Simulation summary

Ru(hfac)(CO)2* dissociation to Ru(CO)2* + hfac* on the (0001) facet of ruthenium, hfac: hexafluoroacetylacetonate by harmonic transition-state theory on rev-vdW-DF2 (remark: this method missed its lab check on barriers; the saddle has no imaginary mode on a rigid slab; the barrier may be too low, as DFT didn't follow the whole path) -> log10 of the rate constant of the forward reaction in s⁻¹ at 200 °C 6.4, log10 of the rate constant of the forward reaction in s⁻¹ at 300 °C 7.6, log10 of the rate constant of the forward reaction in s⁻¹ at 400 °C 8.4, log10 of the backward rate constant in site⁻¹ s⁻¹ at 300 °C and unit coverages 7.7
splitting of an adsorbed CO species into atomic C and atomic O, both adsorbed on Ir(111) by harmonic transition-state theory on rev-vdW-DF2 (remark: this method missed its lab check on barriers) -> log10 of the rate constant of the forward reaction in s⁻¹ at 200 °C -20.5, log10 of the rate constant of the forward reaction in s⁻¹ at 300 °C -14.8, log10 of the rate constant of the forward reaction in s⁻¹ at 400 °C -10.8, log10 of the backward rate constant in site⁻¹ s⁻¹ at 300 °C and unit coverages -3.0, log10 of the reaction probability per gas-surface collision at 300 °C -12.2
Ti(C2H4)F3* → TiF3* + C2H4* on Al-terminated Al3Ti(110) by harmonic transition-state theory on optB88-vdW//rev-vdW-DF2 (remark: the same calculation in rev-vdW-DF2 missed its lab check on barriers) -> log10 of the rate constant of the forward reaction in s⁻¹ at 200 °C 4.5, log10 of the rate constant of the forward reaction in s⁻¹ at 300 °C 6.1, log10 of the rate constant of the forward reaction in s⁻¹ at 400 °C 7.1, log10 of the backward rate constant in site⁻¹ s⁻¹ at 300 °C and unit coverages 11.7
SiH(CH3)2(ads) → SiHCH3(ads) + CH3(ads) on Mo(110) by harmonic transition-state theory on r²SCAN+rVV10//rev-vdW-DF2 (remark: the same calculation in rev-vdW-DF2 missed its lab check on barriers) -> log10 of the rate constant of the forward reaction in s⁻¹ at 200 °C 8.4, log10 of the rate constant of the forward reaction in s⁻¹ at 300 °C 9.2, log10 of the rate constant of the forward reaction in s⁻¹ at 400 °C 9.7, log10 of the backward rate constant in site⁻¹ s⁻¹ at 300 °C and unit coverages 1.8
CH2NH2* dissociation to CHNH2* + H* at the (111) surface of rhodium by harmonic transition-state theory on r²SCAN+rVV10//rev-vdW-DF2 (remark: the same calculation in rev-vdW-DF2 missed its lab check on barriers; the slab's lower magnetic state isn't used) -> log10 of the rate constant of the forward reaction in s⁻¹ at 200 °C 9.3, log10 of the rate constant of the forward reaction in s⁻¹ at 300 °C 9.9, log10 of the rate constant of the forward reaction in s⁻¹ at 400 °C 10.3, log10 of the backward rate constant in site⁻¹ s⁻¹ at 300 °C and unit coverages 7.5
splitting of molecularly adsorbed P2 into 2 P adatoms on the Si-terminated (112) facet of tetragonal-phase MoSi2 by harmonic transition-state theory on r²SCAN+rVV10//rev-vdW-DF2 (remark: the same calculation in rev-vdW-DF2 missed its lab check on barriers; the surface itself rearranges) -> log10 of the rate constant of the forward reaction in s⁻¹ at 200 °C 8.0, log10 of the rate constant of the forward reaction in s⁻¹ at 300 °C 8.8, log10 of the rate constant of the forward reaction in s⁻¹ at 400 °C 9.4, log10 of the backward rate constant in site⁻¹ s⁻¹ at 300 °C and unit coverages 6.6
CHCHCHCHC* fragmentation step giving CHCHCHC* + CH* on an IrAl(110) slab with an Al/Ir mixed termination by harmonic transition-state theory on rev-vdW-DF2 (remark: this method missed its lab check on barriers) -> log10 of the rate constant of the forward reaction in s⁻¹ at 200 °C 1.9, log10 of the rate constant of the forward reaction in s⁻¹ at 300 °C 3.9, log10 of the rate constant of the forward reaction in s⁻¹ at 400 °C 5.4, log10 of the backward rate constant in site⁻¹ s⁻¹ at 300 °C and unit coverages 4.8
scission of C2H2* into CHC* and H* on the (011) face of IrSi terminated by Si (axes b < a < c) by harmonic transition-state theory on RPBE//rev-vdW-DF2 -> log10 of the rate constant of the forward reaction in s⁻¹ at 200 °C 1.9, log10 of the rate constant of the forward reaction in s⁻¹ at 300 °C 4.0, log10 of the rate constant of the forward reaction in s⁻¹ at 400 °C 5.4, log10 of the backward rate constant in site⁻¹ s⁻¹ at 300 °C and unit coverages 8.3, log10 of the reaction probability per gas-surface collision at 300 °C -0.4
SiF2I_ad → SiFI_ad + F_ad on TiSi2(021) (C49 phase, Si termination, axes b > c > a) by harmonic transition-state theory on optB88-vdW//rev-vdW-DF2 (remark: the same calculation in rev-vdW-DF2 missed its lab check on barriers; a pose with a barely broken bond is lower) -> log10 of the rate constant of the forward reaction in s⁻¹ at 200 °C 5.2, log10 of the rate constant of the forward reaction in s⁻¹ at 300 °C 6.5, log10 of the rate constant of the forward reaction in s⁻¹ at 400 °C 7.4